Calculated properties

[HISS] Ti6Ga2C in Fm-3m: density of states within about 0.4 eV of the Fermi level = 0.433 states/eV per atom, spin polarisation near the Fermi level = -2.02 %, largest spin moment on one atom = 0.756 μB
[SCAN+rVV10] HfTaNbC3 in P4mm, W_Ta center (site 2 of 2), sublattice concentration 1/8: density of states within about 0.4 eV of the Fermi level = 0.285 states/eV per atom